Computed values

Hf3AuC in Cmcm, #63 / DFT (r2SCAN) / atomic volume 17.4 Å^3/atom
SrCuGaF6 in C2 / r²SCAN with spin–orbit coupling / r2SCAN+SOC band gap 1.21 eV
Rb3DyTm2O6 in C2/m / DFT (r2SCAN) / ΔEf -3.02 eV per atom
Ag6ZnIn in P4/mmm, #123 / DFT (r2SCAN) / real part of the dielectric function at 633 nm -20 / ε″(633 nm) 9.3
KZnNpSe3 in Cmcm, #63 / r²SCAN+rVV10 / n(K 3p) per atom summed over filled states 6.0 / VBM-referenced center of mass of the occupied K 3p partial DOS -14.77 eV / n(Zn 3d) per atom summed over filled states 10 / VBM-referenced center of mass of the occupied Zn 3d partial DOS -7.97 eV / n(Np 6d) per atom summed over filled states 2.0 / n(Np 5f) per atom summed over filled states 4.2
La8Ge3SbTe4 in R-3m, #166 / r²SCAN+rVV10 / interband ε2 at 0.5 eV 0.57 / interband ε2 at 0.75 eV 2.3 / interband ε2 at 1 eV 7.7 / interband ε2 at 1.25 eV 9.9 / interband ε2 at 1.5 eV 10 / interband ε2 at 2 eV 7.3
C11H9ClN2O2 in P-1 / r²SCAN+rVV10 shifted to the HSE06 gap / photon energy at which the direct absorption coefficient reaches 1 μm⁻¹ 3.99 eV / calculated onset–gap separation (E_onset − E_gap) 0.06 eV / photon energy at which the direct absorption coefficient reaches 10 μm⁻¹ 4.08 eV / direct-transition absorption coefficient α(589 nm) 0.00 per μm / photovoltaic efficiency limit of a 0.5 μm film from direct optical transitions 0.0 %
SrLa2ZnO5 in I4/mcm, #140 / DFT (r2SCAN) / n(O 2p) per atom summed over filled states 5.0 / VBM-referenced center of mass of the occupied O 2p partial DOS -1.72 eV
YCu12 in I4/mmm, #139 / DFT (r2SCAN) / distance between nearest copper atoms 2.39 angstrom / shortest Y–Cu bond length 2.98 angstrom
Co2TeO3 in C2/c, #15 / DFT (r2SCAN) / mean combined spin moment of each Co atom and the polarization it induces 2.87 μ_B
Sr2AuSn in P4/mmm, #123 / DFT (r2SCAN) / ΔEf -0.72 eV per atom
BiCdInS4 in Imma, #74 / r²SCAN+rVV10 / shortest Cd–S bond length 2.54 angstrom / shortest In–S bond length 2.62 angstrom / shortest Bi–S bond length 2.78 angstrom
TiAl5 in Cmmm / DFT (r2SCAN) / g(EF) 0.66 per eV per atom
LaRu4P4 in P4/mmm, #123 / DFT (r2SCAN) / electric field gradient Vzz at La -10.8 ×10²¹ V/m² / asymmetry parameter of the electric field gradient at La 0.00 / La NQCC (absolute value) 53.9 MHz / highest nuclear quadrupole resonance frequency of lanthanum 11.5 MHz / electric field gradient Vzz at Ru 6.21 ×10²¹ V/m² / asymmetry parameter of the electric field gradient at Ru 0.32
Ba2Cu3O6 in P2/m / DFT (r2SCAN) / effective electron mass at 7° to the [101] direction 1.0 m_0 / effective electron mass at 14° to the [10−1] direction 4.2 m_0 / conduction-band effective mass along b 6.3 m_0
CaLaIn6 in P4/mmm, #123 / DFT (r2SCAN) / shortest Ca–In bond length 3.30 angstrom / distance between nearest indium atoms 3.30 angstrom / shortest La–In bond length 3.35 angstrom
Ti4W2Ge5 in Ibam, #72 / DFT (r2SCAN) / n(Ge 4p) per atom summed over filled states 3.0 / occupied Ge 4p band centre relative to EF -3.91 eV
Am5Ru2O12 in C2/m, #12 / DFT (r2SCAN) / shortest Ru–O bond length 1.98 angstrom / shortest Am–O bond length 2.31 angstrom
C8H12Br4 in P2_1/c, #14 / r²SCAN+rVV10 / average Bader volume of C 8.1 Å3 / average Bader volume of H 6.3 Å3 / average Bader volume of Br 35.3 Å3
C12H14HgN6S2 in P-1 / r²SCAN+rVV10 / n(Hg 5d) per atom summed over filled states 9.9 / VBM-referenced center of mass of the occupied Hg 5d partial DOS -6.58 eV / n(C 2p) per atom summed over filled states 2.6 / VBM-referenced center of mass of the occupied C 2p partial DOS -5.38 eV / n(N 2p) per atom summed over filled states 3.6 / VBM-referenced center of mass of the occupied N 2p partial DOS -5.04 eV
HfGe in P6_3/mmc, #194 / DFT (r2SCAN) / plasma frequency 2.77 eV / vF,rms 6.95 ×10⁵ m/s / product of resistivity and mean free path 46.2 ×10⁻¹⁶ Ω m² / minimum unscreened plasma frequency 2.52 eV / maximum Drude plasma frequency 3.23 eV / product of resistivity and electron mean free path along the most favourable axis 36.1 ×10⁻¹⁶ Ω m²
Pd2AgGa6 in C2/m / DFT (r2SCAN) / interband ε2 at 3 eV 16 / interband ε2 at 5 eV 6.4
hexagonal BaVSe3 in P6_3/mmc, #194 / DFT (r2SCAN) / net magnetic moment μ 0.20 Bohr magnetons per atom
Ni2RhAl3 in P4/mmm / DFT (r2SCAN) / C11 279 GPa / C12 131 GPa / C13 158 GPa / C33 244 GPa / C44 130 GPa / C66 127 GPa
Tl3MnSe4 in I-43m, #217 / hybrid DFT (HSE06) / calculated Eg (one spin channel) 2.44 eV
Rb3NaMn2Br9 in P-3m1 / r²SCAN+U+rVV10 / average Rb Bader charge 0.88 e / average Na Bader charge 0.86 e / average Mn Bader charge 1.40 e / average Br Bader charge -0.70 e
Ti3Ta2B6 in Cmmm, #65 / DFT (r2SCAN) / mean imaginary dielectric constant ε₂ due to interband transitions at wavelengths of 800 to 2500 nm 26
BaCaAu in P2_1/c, #14 / DFT (r2SCAN) / g(EF) 0.72 per eV per atom
Ba3CoO4 in C2/c, #15 / r²SCAN+U / valence-band effective DOS at 300 K 2.5e+20 cm⁻³ / energy separation to the next valence band of the same spin 0.00 eV / ΔE to VB top of opposite spin 0.16 eV
GeO2N in P2/m, #10 / r²SCAN+rVV10 / average Bader volume of Ge 7.0 Å3 / average Bader volume of O 14.0 Å3 / average Bader volume of N 16.1 Å3
NiAlF5 in Immm / r²SCAN+U shifted to the HSE06 gap / index of refraction for a-polarized light (589 nm) 1.46 / refractive index along the b axis at 589 nm 1.43 / RI at 589 nm (along c) 1.44
LaRh2B2 in Fddd / DFT (r2SCAN) / colour parameter L* 73 / a* -4 / yellowness (b*) -3 / C*ab 5